Calculated properties

At the r2SCAN on r2SCAN+rVV10 geometries level, a surface Rh atom (bonded to 9 Rh, and to C of the adsorbate; 0.1 Å above the adsorbate-free surface's top heavy atom; one of 3 alike) beside reacted Co(CO)3(NO) (split into C2CoNO3 (on Rh) and CO (on Rh)) on clean Rh(111) surface (coverage 1.01 × 10¹⁴ cm⁻²) (remark: other products may be lower) shows a Bader charge of Rh (ground state) of 0.05 e and a Bader charge of Rh (with the core hole, counting its charge) of -0.07 e.